* amorphous Al$_2$O$_3$ with a surface OH density of 7.2 nm⁻², C atom (in a molecule with no bond to the surface; bonded to 2 H, C and Ru; one of 2 alike) of intact adsorbed tricarbonyl(2,3-dimethylbutadiene)ruthenium, adsorbed at an areal density of 0.90/nm²: r2SCAN ΔSCF on r2SCAN+rVV10 geometries (remark: not checked against measurements; one small patch, and a learned potential made the glass; the surface is metastable, as it has a lower form) core-level C 1s binding-energy shift (relative to C bonded to 2 H, C and Ru in gaseous Ru(dmbd)(CO)3) -0.46 eV, initial-state part of the C 1s shift (relative to C bonded to 2 H, C and Ru in gaseous Ru(dmbd)(CO)3) 0.31 eV, final-state (screening) part of the C 1s shift (relative to C bonded to 2 H, C and Ru in gaseous Ru(dmbd)(CO)3) -0.77 eV
* bare β-Si$_3$N$_4$ (0001) surface, C atom (bonded to 2 F and C) of intact adsorbed hexafluorobutadiene, adsorbed at an areal density of 0.67/nm²: HSE06 ΔSCF on r2SCAN+rVV10 geometries (remark: not checked against measurements; the surface is metastable, as it has a lower form; at best metastable, as a reacted form is lower; less sure, as electrons probably drifted into a level that the hole pulls down) BE(C 1s) − BE(C 1s, C bonded to 2 F and C in C$_4$F$_6$ gas) 0.36 eV
* α-cristobalite SiO2(101) with 4.9 single silanols per nm², C atom (in C16H41N4Nb; bonded to 2 H, N and C; C-N 1.46 Å, C-C 1.53 Å; one of 5 alike) of reacted Nb(NtBu)(NEt2)3 (turned into C16H41N4Nb (with H2 from the slab, on O)), coverage 0.61 per nm²: HSE06 ΔSCF on r2SCAN+rVV10 geometries (remark: not checked against measurements; other products may be lower) core-level C 1s binding-energy shift (relative to C bonded to 2 H, N and C in gaseous Nb(NtBu)(NEt2)3, a mean over 6 such atoms) 0.77 eV
* clean 4H-SiC(11-20) surface, C atom (bonded to 3 H and C; one of 2 alike) of intact adsorbed acetylacetone (enol), adsorbed at an areal density of 0.93/nm²: r2SCAN ΔSCF on r2SCAN+rVV10 geometries (remark: not checked against measurements; at best metastable, as a reacted form is lower) C 1s binding energy shift referenced to gas-phase 2,4-pentanedione (C bonded to 3 H and C), mean over 2 such atoms -1.54 eV, initial-state part of the C 1s shift (relative to C bonded to 3 H and C in gaseous Hacac, a mean over 2 such atoms) 0.09 eV, final-state (screening) part of the C 1s shift (relative to C bonded to 3 H and C in gaseous Hacac, a mean over 2 such atoms) -1.63 eV
* fluorinated m-HfO$_2$(001) with 7.6 bridging F/nm², C atom (bonded to 2 H, C and Zn, and to Hf of the surface) of intact adsorbed ZnEt2, adsorbed at an areal density of 0.95/nm²: HSE06 ΔSCF on r2SCAN+rVV10 geometries (remark: not checked against measurements; one of several forms of this termination; the surface is metastable, as it has a lower form) C 1s XPS binding-energy shift relative to C bonded to 2 H, C and Zn in gas-phase DEZn -0.11 eV
* pristine (-111) facet of m-ZrO$_2$, C atom (bonded to 2 H, C and Al; C-C 1.54 Å, C-Al 1.98 Å) of intact adsorbed AlEt3, adsorbed at an areal density of 0.75/nm²: HSE06 ΔSCF on r2SCAN+rVV10 geometries (remark: not checked against measurements) C 1s CLS (ref. C bonded to 2 H, C and Al in AlEt3 gas) -1.37 eV